We ran DFT-r2SCAN on InAlWO₆ (P-31c, No. 163) (+3% biaxial strain in the (0001) plane) and found that its lattice constant a is 5.132 Å, its lattice constant c is 8.928 Å, its density is 6.877 g/cm³, its mean distance to the nearest neighbour is 1.961 Å, its shortest distance from Al to its first shell of neighbours is 1.929 Å and its longest distance from Al to its first shell of neighbours is 1.929 Å.
We ran DFT (LDA) on chalcopyrite zinc silicon nitride (+3% biaxial strain in the (110) plane) and found that its volume is 10.4 Å³/atom.
When TiPt₂Al (Fm-3m, No. 225) (on the lattice of TiCu2Al) is calculated with DFT-r2SCAN (remark: without LO-TO splitting), the top optical phonon is 347 cm-1.
When LiGaF4 (Cmmm) is calculated with HSE12, the calculated band gap is 8.74 eV.
When Al₇P₄As₃ (R3, No. 146) is calculated with DFT-PBEsol, the hole mass (harmonic mean over directions) is 0.302 m_e, the shear modulus (Hill average) is 42.98 GPa, the Young's modulus (Hill average) is 109.5 GPa, the elastic constant C11 is 146.0 GPa, the elastic constant C12 is 52.13 GPa and the elastic constant C13 is 43.16 GPa.
We ran optPBE-vdW on GaGeP (P3m1, No. 156) and found that its mean electron mass is 0.05 m_e.
We ran SevenNet-0 (machine-learned potential) on TlInMo₂O₈ (P-3m1, No. 164) and found that its lowest optical phonon at the zone centre (negative if imaginary) is -43.33 cm⁻¹.
We ran DFT-PBEsol on CuAgHgSnSe₂Te₂ (C2, No. 5) and found that its energy of formation is -0.16 eV/atom.
We ran DFT-PBEsol on K₂NbF₄ (I4/mmm, No. 139) and found that its density is 3.435 g/cm³, its mean distance to the nearest neighbour is 2.258 Å, its lattice constant a is 4.220 Å, its lattice constant c is 13.41 Å and its mean distance from the K site to its 9 nearest neighbours is 2.897 Å.
We ran PET-MAD-S 1.6+D3(BJ) (machine-learned potential) on LaSc₂F₃At₆ (Cm, No. 8) and found that its lowest optical phonon at the zone centre (negative if imaginary) is 45.81 cm⁻¹.
When ordered Cs₁.₅Rb₀.₅Te (P-4m2, No. 115) is calculated with PET-OMAD-S (machine-learned potential), the elastic constant C44 is 4.18 GPa, the Poisson's ratio (Hill average) is 0.329, the longitudinal speed of sound in a polycrystal is 2.120 km/s, the transverse speed of sound in a polycrystal is 1.071 km/s and the elastic Debye temperature is 94.01 K.
When MgZnO2 (P3m1) (+1% biaxial strain in the (0001) plane) is calculated with DFT-PBEsol, the energy relative to the unstrained cell is 1.167 meV/atom and the mean in-plane stress, positive in tension is 1.868 GPa.